With DFT (r2SCAN), we obtain for a neutral vacant Ni site (Va_Ni) (site 3 of 4) in Ti-Ni-Zn compound TiNi9Zn2 in #123 (48-atom simulation cell) a mean density of states in a window of roughly ±0.4 eV centred on E_F of 0.758 states/eV per atom, a spin polarization ratio near the Fermi energy of -52.33 %, a total magnetization of the cell of 10.92 μ_B and a max. atomic spin moment m_s of 0.565 μ_B.
With LAK, we obtain for CdI2-type VBr2 in P-3m1 (remark: not the ground state) a net magnetic moment μ of 1.00 μ_B/atom.
With DFT (r2SCAN), we obtain for a neutral vacant Se site (Va_Se) (site 1 of 2) in Ge1 Se6 Sn5 in #12 (36-atom simulation cell) (remark: doubtful: the cell's symmetry or starting geometry may have kept it from a lower structure) a mean radial displacement of the defect's first coordination shell (positive outward) of -0.300 Å and a max. displacement of host atoms of 1.602 Å.
Calculations on Sb on the Se site (Sb_Se) (site 1 of 3) in S1 Se1 in #1 (1 in every 12 substituted) with rVV10 yield a cell length a of 4.167 Å, a lattice parameter b of 4.205 Å, a length of lattice vector c of 9.846 Å, an average bond length at the dopant site (2 nearest neighbors) of 2.647 Å and a relative change in mean atomic volume of 0.361 %.